First-principles data

Formula	Space group	Theory	Remark	Electron band mass [m0]
ordered Na<sub>0.5</sub>Li<sub>0.5</sub>C	C2/c	DFT (PBE)	doubtful	0.91